{"compound": "A15 V3Sn", "system": "Mo at the vanadium position, doped with 4.17% molybdenum", "method": "r2SCAN meta-GGA", "near-Fermi-level density of states (DOS, window half-width ≈ 0.4 eV) [states/eV per atom]": 1.208}
{"compound": "Hf2Co6B", "system": "(111) thin film, about 9 Å thick, orientation given in the ordered crystal's axes, with iron in place of the outermost cobalt", "method": "GGA-PBEsol", "work function Φ [eV]": 4.9}